Relaxed structures from a DFT study of Fe on Al's site at the As core of the 90° Shockley partial in AlAs (F-43m)

They can include metastable forms and reference structures, such as a clean host or a free molecule. Learned potentials proposed many of the starting structures, and made any amorphous part.

The defect in the dipole's cell (Al287As288Fe, charge -2, net moment 3 μB), relaxed in r2SCAN:
576
Lattice="19.6482 -19.728 0.0167 22.0094 19.728 -0.0284 0 0 16.0645" pbc="T T T"
Al 22.726 -16.027 0.011
Al 18.001 -12.741 0.01
As 10.986 -10.267 0.013
As 17.977 -10.274 0.006
Al 20.3 -9.454 0.005
As 20.339 -6.992 0.007
As 27.228 -7.005 0.002
Al 22.659 -6.162 0.004
Al 29.537 -6.21 0.019
Al 8.612 -6.125 0.013
As 29.59 -3.76 0.011
As 36.277 -3.788 -0.004
As 8.52 -3.669 0.015
As 22.784 -3.702 0.006
Al 3.816 -2.864 0.005
Al 18.213 -2.874 0.002
Al 25.105 -2.862 -0.004
As 18.579 -0.431 -0.005
Al 1.102 0.413 0.012
Al 7.932 0.403 0.036
As 28.217 2.842 -0.01
As 35.47 2.831 0.003
As 21.199 2.871 -0.003
Al 23.533 3.705 -0.004
Al 37.789 3.694 -0.011
Al 16.691 3.753 -0.001
As 30.648 6.095 0.023
As 16.758 6.194 0.004
As 23.64 6.167 -0.001
Al 19.054 7 -0.001
Al 25.972 6.984 0.003
Al 32.981 6.967 -0.008
As 12.156 9.423 -0.015
As 26.003 9.45 -0.003
As 19.07 9.451 0.001
Al 14.459 10.221 0.021
Al 21.371 10.279 -0.009
Al 28.331 10.274 0.005
As 21.328 12.736 -0.016
As 28.302 12.742 -0.011
Al 16.72 13.497 -0.005
Al 23.633 13.566 -0.017
Al 18.882 16.832 -0.021
As 3.442 -0.417 0.068
Al 30.622 3.596 0.076
As 14.433 12.663 0.059
Al 31.899 -3.014 0.185
Al 13.976 0.613 0.251
As 32.445 -0.628 0.635
Al 11.652 0.605 1.36
As 34.717 -0.558 1.791
As 12.26 -3.577 1.857
As 28.803 -0.465 1.946
As 10.969 2.932 1.92
As 16.969 -16.857 2.018
Al 19.275 -16.025 2.018
As 19.172 -13.563 2.014
As 26.066 -13.526 1.99
Al 14.472 -12.768 2.018
Al 21.481 -12.741 2.013
As 14.475 -10.281 2.01
As 21.452 -10.28 2.011
As 28.339 -10.277 1.996
Al 16.811 -9.452 2.016
Al 30.656 -9.519 2.007
Al 9.829 -9.402 2.028
Al 23.759 -9.448 2.011
As 30.648 -7.089 2.01
As 16.856 -6.981 2.021
As 23.791 -6.992 2.01
As 9.842 -6.907 2.019
Al 19.194 -6.164 2.016
Al 26.102 -6.18 2.007
Al 12.193 -6.062 1.95
As 5.035 -3.671 2.022
As 19.326 -3.701 2.024
As 26.195 -3.722 2.003
Al 35.144 -2.976 2.007
Al 21.666 -2.864 2.013
Al 28.507 -2.924 2.009
Al 14.704 -2.819 1.986
As 21.98 -0.412 2.014
Al 17.546 0.404 2.035
Al 24.32 0.43 1.978
Al 39.323 0.41 2.005
As 4.226 2.869 1.997
As 17.77 2.864 2.007
As 24.686 2.878 2.006
Al 34.204 3.589 2.021
Al 20.074 3.7 2.01
Al 27.06 3.679 2.007
Al 6.488 3.754 1.962
Al 13.236 3.794 1.97
As 34.14 6.093 1.987
As 13.297 6.229 2.003
As 20.182 6.16 2.008
As 27.14 6.151 2.012
Al 29.492 6.949 2.037
Al 8.715 7.012 1.956
Al 15.606 6.985 2.011
Al 22.492 6.995 2.007
As 15.615 9.426 2.023
As 29.518 9.441 2.013
As 22.526 9.457 2.003
Al 17.91 10.253 2.009
Al 24.843 10.288 2.003
As 17.871 12.703 2.007
As 24.813 12.752 1.995
Al 20.161 13.543 1.994
Al 27.134 13.592 1.999
As 20.049 15.994 1.979
Al 22.328 16.847 1.979
As 22.005 19.3 1.984
Al 32.938 -6.292 2.106
Al 7.359 -2.791 2.057
As 15.27 -0.424 2.064
Al 4.646 0.422 2.053
As 31.764 2.768 2.123
As 32.897 -3.862 2.22
As 7.027 -0.343 2.177
Al 31.072 0.382 2.384
As 11.795 -0.389 3.675
Fe 35.766 0.419 3.806
Al 11.203 -2.761 3.927
As 38.124 -0.449 3.936
Al 27.707 0.405 3.918
Al 9.865 3.784 3.95
As 20.441 -16.857 4.022
Al 22.739 -16.028 4.026
As 15.677 -13.571 4.018
As 22.63 -13.57 4.02
Al 17.998 -12.745 4.019
Al 24.927 -12.743 4.014
As 10.99 -10.273 4.029
As 17.981 -10.28 4.019
As 24.887 -10.291 4.016
Al 20.303 -9.457 4.019
Al 27.191 -9.492 4.008
Al 13.316 -9.404 4.011
As 27.189 -7.055 4.015
As 20.346 -6.996 4.019
As 13.338 -6.912 3.992
Al 29.506 -6.334 4.018
Al 22.663 -6.162 4.017
Al 15.698 -6.125 4.027
Al 8.686 -6.008 4.03
As 29.494 -3.919 4.002
As 36.292 -3.763 4.024
As 15.801 -3.658 4.038
As 22.79 -3.704 4.016
As 8.716 -3.491 4.036
Al 3.796 -2.875 4.021
Al 18.184 -2.856 4.029
Al 25.111 -2.877 4.01
As 3.452 -0.423 4.016
As 25.394 -0.421 3.997
Al 1.128 0.415 4.001
Al 14.091 0.389 4.039
Al 20.898 0.421 4.049
As 28.212 2.836 4.036
As 35.426 2.85 3.992
As 14.325 2.862 3.965
As 21.207 2.874 4.02
As 7.564 3.013 3.996
Al 16.625 3.681 4.006
Al 23.538 3.712 4.013
Al 37.75 3.681 3.98
As 16.725 6.14 4.016
As 9.859 6.229 3.959
As 23.65 6.177 4.014
Al 12.157 7.016 4.006
Al 19.028 6.969 4.014
Al 25.982 7.001 4.015
Al 32.992 6.959 4.009
As 19.057 9.424 4.012
As 12.152 9.451 4.014
As 26.025 9.475 4.01
Al 14.468 10.209 4.036
Al 21.359 10.265 4.011
Al 28.358 10.317 4.013
As 21.32 12.723 4.003
As 28.363 12.806 4.002
Al 16.724 13.518 4.017
Al 23.623 13.556 4.001
As 23.504 16.012 3.99
Al 18.899 16.857 3.978
As 18.562 -0.413 4.092
Al 30.634 3.604 4.127
As 30.651 6.098 4.067
As 14.455 12.641 4.069
Al 31.715 -3.046 4.225
Al 8.047 0.614 4.27
As 31.209 -0.625 4.738
Al 10.367 0.603 5.382
As 28.913 -0.614 5.789
As 34.884 -0.471 5.867
Al 39.304 0.399 5.915
As 10.98 2.936 5.936
As 16.951 -16.864 6.011
Al 19.264 -16.035 6.025
As 19.165 -13.57 6.029
As 26.063 -13.525 6.037
Al 14.51 -12.727 6.023
Al 21.476 -12.748 6.029
As 14.493 -10.252 6.016
As 21.446 -10.286 6.029
As 28.34 -10.276 6.018
Al 23.753 -9.457 6.022
Al 30.651 -9.5 6.041
Al 9.831 -9.403 6.036
Al 16.827 -9.442 6.025
As 30.645 -7.065 6.048
As 16.872 -6.979 6.021
As 23.781 -7.003 6.027
As 9.842 -6.908 6.035
Al 19.207 -6.162 6.027
Al 26.094 -6.208 6.026
Al 12.19 -6.062 6.02
As 26.17 -3.757 6.026
As 5.012 -3.703 6.021
As 19.344 -3.704 6.025
As 12.249 -3.574 6.022
Al 28.486 -3.032 6.004
Al 21.685 -2.866 6.029
Al 35.135 -2.918 6.016
Al 7.323 -2.809 6.028
As 22.036 -0.418 6.038
Al 24.358 0.436 6.023
As 4.216 2.874 6.024
As 17.744 2.862 6.023
As 24.681 2.887 6.026
Al 13.267 3.726 5.981
Al 20.061 3.692 6.022
Al 27.041 3.698 6.021
Al 34.284 3.699 6.011
Al 6.488 3.754 6.03
As 13.291 6.178 6.001
As 20.174 6.155 6.023
As 27.136 6.166 6.027
As 34.193 6.17 6.022
Al 8.717 7.008 5.979
Al 15.596 6.965 6.024
Al 22.488 6.988 6.021
Al 29.481 6.979 6.05
As 15.614 9.409 6.039
As 22.521 9.449 6.019
As 29.513 9.462 6.027
Al 17.91 10.239 6.019
Al 24.839 10.275 6.018
As 17.88 12.686 6.012
As 24.804 12.737 6.009
Al 20.162 13.548 6.01
Al 27.123 13.569 6.006
As 20.05 16.003 5.992
Al 22.331 16.855 5.996
As 22.02 19.312 5.981
Al 32.95 -6.299 6.087
Al 14.663 -2.796 6.065
As 6.753 -0.41 6.102
Al 4.479 0.412 6.063
Al 17.37 0.416 6.083
As 31.955 2.818 6.142
As 32.924 -3.866 6.151
As 14.985 -0.349 6.19
Al 32.666 0.429 6.397
As 10.223 -0.405 7.681
Al 10.838 -2.785 7.936
Al 27.964 0.409 7.944
Al 35.958 0.373 7.861
As 20.43 -16.856 8.037
Al 22.728 -16.026 8.043
As 15.679 -13.565 8.035
As 22.633 -13.562 8.038
Al 18.003 -12.74 8.038
Al 24.922 -12.699 8.031
As 17.98 -10.273 8.038
As 24.9 -10.25 8.032
Al 20.303 -9.452 8.037
Al 27.212 -9.451 8.026
Al 13.326 -9.428 8.029
As 13.369 -6.953 8.007
As 20.346 -6.988 8.039
As 27.235 -6.998 8.036
Al 22.668 -6.158 8.038
Al 8.612 -6.125 8.046
Al 15.721 -6.149 8.032
As 36.288 -3.803 8.001
As 8.519 -3.668 8.049
As 15.854 -3.692 8.029
As 22.805 -3.695 8.038
Al 3.817 -2.865 8.041
Al 18.216 -2.871 8.037
Al 25.135 -2.863 8.035
As 18.585 -0.428 8.032
As 25.57 -0.417 7.966
As 38.277 -0.437 7.971
Al 1.107 0.414 8.046
Al 20.907 0.42 8.028
As 35.469 2.823 8.018
As 7.628 2.878 8.01
As 21.2 2.874 8.032
As 28.251 2.857 8.005
As 14.404 3.013 8.017
Al 23.533 3.709 8.034
Al 37.791 3.692 8.003
Al 9.883 3.767 7.951
Al 16.688 3.756 8.033
As 9.854 6.21 7.983
As 16.756 6.196 8.037
As 23.64 6.169 8.033
Al 12.16 6.985 8.011
Al 19.052 7.002 8.033
Al 25.973 6.982 8.038
Al 32.991 6.975 8.028
As 12.154 9.423 8.022
As 26.003 9.449 8.031
As 19.068 9.453 8.033
Al 14.463 10.206 8.046
Al 21.37 10.281 8.028
Al 28.331 10.275 8.038
As 21.327 12.737 8.022
As 28.302 12.743 8.023
Al 16.726 13.483 8.016
Al 23.633 13.566 8.018
As 23.518 16.024 8.007
Al 18.889 16.829 7.997
As 10.99 -10.26 8.051
Al 29.548 -6.209 8.053
As 29.614 -3.746 8.051
As 3.446 -0.417 8.106
Al 7.932 0.403 8.07
Al 30.651 3.628 8.097
As 30.655 6.117 8.054
As 14.441 12.643 8.076
Al 31.941 -3.026 8.213
Al 13.973 0.615 8.286
As 32.509 -0.619 8.668
Al 11.65 0.606 9.394
As 34.778 -0.624 9.767
As 12.26 -3.576 9.89
As 16.973 -16.848 10.039
Al 19.284 -16.02 10.046
As 19.173 -13.56 10.045
As 26.065 -13.524 10.023
Al 14.479 -12.766 10.045
Al 21.484 -12.737 10.045
As 14.479 -10.28 10.042
As 21.455 -10.277 10.043
As 28.337 -10.274 10.03
Al 16.815 -9.451 10.047
Al 30.651 -9.514 10.043
Al 23.763 -9.443 10.044
As 23.799 -6.987 10.044
Al 19.2 -6.161 10.048
Al 26.111 -6.169 10.043
Al 12.194 -6.061 9.983
As 26.222 -3.71 10.043
Al 35.162 -3.052 10.025
Al 21.683 -2.86 10.044
Al 14.704 -2.818 10.019
As 28.876 -0.453 10.009
As 22.038 -0.411 10.029
Al 24.403 0.419 9.994
Al 39.321 0.424 9.997
As 4.226 2.87 10.03
As 10.968 2.933 9.953
As 17.77 2.867 10.04
As 24.704 2.874 10.029
Al 34.2 3.581 10.027
Al 20.074 3.703 10.044
Al 27.078 3.665 10.046
Al 6.488 3.756 9.995
Al 13.234 3.794 10.003
As 27.147 6.142 10.04
As 34.152 6.085 10.025
As 13.296 6.229 10.037
As 20.181 6.163 10.041
Al 8.714 7.014 9.99
Al 15.606 6.986 10.045
Al 22.492 6.995 10.042
As 29.518 9.444 10.046
As 22.525 9.458 10.038
Al 17.909 10.253 10.043
Al 24.843 10.287 10.037
As 17.869 12.704 10.04
As 24.813 12.752 10.03
Al 20.157 13.547 10.029
Al 27.134 13.592 10.033
As 20.04 16.004 10.013
Al 22.325 16.848 10.012
As 21.996 19.302 10.016
Al 9.83 -9.4 10.063
As 30.64 -7.082 10.054
As 16.86 -6.979 10.052
As 9.843 -6.905 10.052
Al 32.946 -6.333 10.122
As 5.035 -3.672 10.057
As 19.339 -3.698 10.054
Al 28.54 -2.909 10.064
Al 7.359 -2.791 10.09
As 15.27 -0.423 10.096
Al 4.647 0.423 10.088
Al 17.545 0.406 10.067
As 31.774 2.796 10.145
Al 29.494 6.952 10.072
As 15.614 9.427 10.058
As 32.921 -3.917 10.227
As 7.028 -0.342 10.211
Al 31.165 0.401 10.41
As 11.794 -0.389 11.708
As 38.12 -0.424 11.948
Al 35.725 0.399 11.912
Al 24.929 -12.738 12.047
As 24.891 -10.285 12.049
Al 27.194 -9.478 12.043
Al 13.317 -9.406 12.043
As 13.339 -6.913 12.024
As 22.801 -3.701 12.048
Al 11.203 -2.761 11.96
As 3.445 -0.421 12.049
As 25.446 -0.419 12.029
Al 1.121 0.419 12.032
As 35.443 2.849 12.025
As 14.325 2.863 11.997
As 21.214 2.872 12.046
As 7.564 3.014 12.029
Al 16.624 3.684 12.039
Al 23.548 3.702 12.042
Al 37.784 3.686 12.014
Al 9.865 3.785 11.982
As 9.858 6.23 11.992
As 23.654 6.169 12.043
Al 12.156 7.017 12.039
Al 19.028 6.971 12.048
Al 25.986 6.994 12.044
Al 32.992 6.953 12.042
As 19.055 9.428 12.047
As 12.151 9.452 12.047
As 26.026 9.469 12.04
Al 21.357 10.267 12.044
Al 28.358 10.315 12.047
As 21.316 12.727 12.037
As 28.364 12.805 12.035
Al 23.622 13.557 12.034
As 23.5 16.015 12.023
Al 18.877 16.851 12.011
As 20.442 -16.853 12.054
Al 22.741 -16.025 12.058
As 15.675 -13.574 12.051
As 22.631 -13.566 12.053
Al 18.001 -12.747 12.052
As 10.993 -10.278 12.061
As 17.981 -10.281 12.051
Al 20.304 -9.457 12.051
As 20.349 -6.995 12.051
As 27.197 -7.039 12.052
Al 29.507 -6.284 12.061
Al 22.668 -6.159 12.05
Al 15.699 -6.126 12.058
Al 8.685 -6.007 12.063
As 29.522 -3.865 12.068
As 36.282 -3.773 12.071
As 15.804 -3.658 12.068
As 8.716 -3.49 12.069
Al 3.793 -2.874 12.054
Al 18.189 -2.855 12.056
Al 25.126 -2.868 12.053
As 18.577 -0.413 12.113
Al 14.091 0.39 12.07
Al 20.92 0.417 12.061
Al 27.793 0.371 12.059
As 28.223 2.828 12.072
As 16.724 6.143 12.051
As 30.653 6.098 12.1
Al 14.467 10.208 12.073
As 14.449 12.638 12.109
Al 16.72 13.503 12.055
Al 31.78 -3.031 12.214
Al 30.63 3.603 12.162
Al 8.048 0.615 12.303
As 31.474 -0.645 12.566
Al 10.368 0.604 13.415
As 14.49 -10.26 14.048
As 28.341 -10.274 14.05
As 28.947 -0.531 13.986
As 34.875 -0.471 13.986
Al 24.356 0.426 14.044
Al 39.286 0.411 13.981
As 10.981 2.937 13.969
Al 13.268 3.726 14.013
Al 20.065 3.688 14.049
As 34.192 6.148 14.049
As 13.292 6.178 14.033
Al 8.717 7.01 14.011
Al 22.491 6.983 14.049
As 22.522 9.446 14.048
Al 24.84 10.273 14.047
As 24.804 12.735 14.039
Al 20.157 13.555 14.043
Al 27.123 13.569 14.037
As 20.037 16.016 14.026
Al 22.324 16.856 14.029
As 22.002 19.314 14.007
As 16.952 -16.857 14.055
Al 19.271 -16.033 14.061
As 19.164 -13.569 14.063
As 26.064 -13.523 14.069
Al 14.507 -12.736 14.061
Al 21.477 -12.746 14.062
As 21.447 -10.285 14.061
Al 23.754 -9.452 14.055
Al 30.65 -9.492 14.072
Al 9.83 -9.404 14.067
Al 16.824 -9.446 14.058
As 30.643 -7.058 14.08
As 16.869 -6.982 14.052
As 23.783 -6.998 14.06
As 9.842 -6.91 14.066
Al 32.946 -6.287 14.128
Al 19.205 -6.164 14.057
Al 26.094 -6.189 14.061
Al 12.191 -6.063 14.052
As 5.012 -3.703 14.052
As 19.341 -3.707 14.053
As 26.186 -3.742 14.066
As 12.251 -3.575 14.053
Al 21.681 -2.869 14.055
Al 28.485 -2.913 14.057
Al 35.131 -2.932 14.069
Al 7.323 -2.809 14.059
Al 14.665 -2.796 14.095
As 6.752 -0.41 14.133
As 22.031 -0.422 14.059
Al 4.478 0.413 14.093
Al 17.377 0.414 14.106
As 4.216 2.875 14.056
As 17.747 2.861 14.052
As 24.685 2.879 14.055
Al 27.047 3.693 14.058
Al 34.262 3.672 14.076
Al 6.488 3.756 14.062
As 20.176 6.152 14.053
As 27.135 6.163 14.058
Al 15.596 6.97 14.06
Al 29.48 6.972 14.085
As 15.612 9.415 14.079
As 29.513 9.457 14.06
Al 17.909 10.242 14.056
As 17.875 12.691 14.055
As 32.914 -3.858 14.192
As 14.991 -0.35 14.218
As 31.934 2.8 14.177
Al 32.603 0.4 14.411
As 10.224 -0.406 15.712
As 13.367 -6.957 16.038
Al 10.839 -2.786 15.967
As 25.456 -0.415 16.049
As 38.275 -0.434 16.032
Al 27.826 0.389 15.951
Al 35.957 0.381 15.98
As 7.629 2.878 16.042
As 14.405 3.012 16.048
Al 9.883 3.768 15.983
As 9.855 6.211 16.014
Al 12.162 6.985 16.041
As 23.517 16.024 16.035
As 20.429 -16.857 16.073
As 15.678 -13.564 16.074
As 22.631 -13.564 16.071
Al 24.92 -12.701 16.063
As 24.897 -10.253 16.064
Al 27.208 -9.454 16.057
Al 13.323 -9.433 16.06
Al 15.718 -6.152 16.063
As 15.852 -3.694 16.06
Al 20.899 0.418 16.051
